Calculated properties

1. R3m InGaZnO₄ with 25% of the Ga atoms replaced by Tl (3.1×10²¹ cm⁻³), ordered uncharged dopants in a crystal with separate gallium and zinc layers, r2SCAN-optimized lattice of the undoped material, spin-orbit effects ignored: HSE06 on r²SCAN geometries (remark: not checked against measurements) v_doped/v_undoped (conduction band velocity, supercell folding corrected, at the filling level for one electron per dopant) 0.90, spectral weight of the unfolded conduction band at the level corresponding to one electron per dopant 74 %, Tl character of the CB (at E_F for 1 e⁻ per dopant) 25 %, conduction-band character from the original atom on the dopant site before substitution, at the one-electron-per-dopant Fermi level 4.3 %
2. 3C-SiC (F-43m) with B on 3.7% of the Si sites (1.8×10²¹ cm⁻³), periodic array of neutral dopants, at the undoped r2SCAN lattice, no spin-orbit coupling: HSE06 on r²SCAN geometries (remark: not checked against measurements) band velocity at E_F normalised to the undoped value after correction for band folding by the dopant array 1.02, band-unfolding weight on the Fermi surface 95 %, projection of the band onto B atoms at the Fermi surface 2.0 %, projected weight of the undoped band on the atom to be replaced, at the Fermi surface 1.0 %
3. Si (Fd-3m) with Tl on 3.12% of the Si sites (1.5×10²¹ cm⁻³), periodic array of neutral dopants, at the undoped r2SCAN lattice, no spin-orbit coupling: TASK on r²SCAN geometries (remark: not checked against measurements; the mass is rough, as the band is strongly mixed) band velocity at E_F normalised to the undoped value after correction for band folding by the dopant array 0.99
4. F-43m 3C-SiC with Ge impurities filling 6.25% of the C sites (N_Ge = 3.0×10²¹ cm⁻³), neutral dopants in a periodic supercell, undoped r2SCAN lattice parameters, without SOC: LAK on r²SCAN geometries (remark: not checked against measurements) v_doped/v_undoped (conduction band velocity, supercell folding corrected, at the filling level for one electron per dopant) 1.01, spectral weight of the unfolded conduction band at the level corresponding to one electron per dopant 86 %, Ge character of the CB (at E_F for 1 e⁻ per dopant) 5.2 %, conduction-band character from the original atom on the dopant site before substitution, at the one-electron-per-dopant Fermi level 1.4 %